Simulation summary

1. Sr21La6O26 [P1]: DFT (r2SCAN) visible light transmittance of a film 200 nm thick 6 %, localized surface plasmon resonance quality factor −ε$_{1}$/ε$_{2}$ at 555 nm 0.00, 555 nm reflectivity 10 %, reflectivity difference ΔR between polarisations at λ = 555 nm 1 points
2. SrHfZr2N4 [R3m], (0001) surface: DFT (r2SCAN) specific surface energy 1.09 J m-2
3. Sr$_{2}$W$_{2}$O$_{7}$ [C2/c], temperature: 300: r²SCAN+U (remark: without scattering by spins) r2SCAN+U Boltzmann-transport lattice thermal conductivity κ$_{l}$ along the highest-κ direction at 300 K 2.05 W/m·K, r2SCAN+U BTE mean phonon thermal conductivity at 300 K neglecting phonon-isotope scattering 1.81 W/m·K, lattice thermal conductivity along the a axis at 300 K from the Boltzmann transport equation with r2SCAN+U 1.87 W/m·K, κ$_{lat}$,b (300 K, BTE, r²SCAN+U) 1.51 W/m·K, r²SCAN+U Boltzmann transport lattice thermal conductivity κ$_{lat}$ along [001] at 300 K 2.01 W/m·K
4. TiPt$_{5}$Hg$_{2}$ [P4/mmm]: isotropic Eliashberg theory in r²SCAN r2SCAN-based critical temperature within the isotropic Migdal–Eliashberg formalism 0.0 K
5. Lu$_{4}$Ti$_{3}$O$_{12}$ [P1], temperature: 300: Boltzmann equation in PET-MAD, on a structure that the potential relaxed and DFT didn't mean lattice thermal conductivity κ$_{L}$ at 300 K (BTE, machine learning potential) 4.00 W/m·K, phonon thermal conductivity in the direction of highest conductivity at 300 K from Boltzmann transport calculations with an ML potential 4.67 W/m·K, lattice thermal conductivity along the least conductive direction at 300 K (BTE, machine-learned potential) 3.26 W/m·K, ratio of maximum to minimum directional lattice thermal conductivity at 300 K from the Boltzmann transport equation with a machine learning interatomic potential 1.43, average lattice thermal conductivity without isotope scattering at 300 K from the Boltzmann transport equation with a machine-learned interatomic potential 4.01 W/m·K, average phonon linewidth-to-frequency ratio at 300 K from the Boltzmann transport equation with a machine-learned interatomic potential 2.96 %
6. La$_{6}$TeO$_{12}$ [R$\bar{3}$]: DFT (r2SCAN) formation energy -3.27 eV atom⁻¹
7. Mg$_{4}$MnO$_{5}$ [I4/m]: r²SCAN+U MFP above which phonons contribute half of κ$_{L}$ at 300 K from the Boltzmann transport equation with r²SCAN+U 84.3 nm, 4-phonon to total scattering rate ratio τ$_{4ph}$⁻¹/τ$_{tot}$⁻¹ for heat-carrying modes (phonon BTE, r2SCAN+U, 300 K) 6.1 %
8. Cs$_{6}$TlMnO$_{6}$ [P2$_{1}$/m]: DFT (r2SCAN) (remark: the magnetic order is undecided) maximum on-site magnetic moment 1.46 μ_B, saturation magnetisation μ_0M_s 0.00 T, energetic preference for ferromagnetism over the lowest-lying alternative ordering 0.0 meV per magnetic atom
9. hexagonal Laves phase CaMg$_{2}$: DFT (r2SCAN) density ρ 1.74 g cm⁻³, formation energy with respect to competing phases -65 meV atom⁻¹, N(E$_{F}$) 0.50 per eV per atom
10. ordered Hf$_{1.5}$Ti$_{0.5}$NiPdGe$_{2}$ [Cmm2], (100)-oriented surface, non-spin-polarized: DFT (r2SCAN) specific surface energy 2.31 J m-2
11. Sr3AgHClF3 (0 1 0) [Imm2]: DFT (r2SCAN) specific surface energy 0.54 J m-2
12. NaNdF4 [P3]: hybrid DFT (HSE06) (remark: 4f levels left out) computed band gap 9.65 eV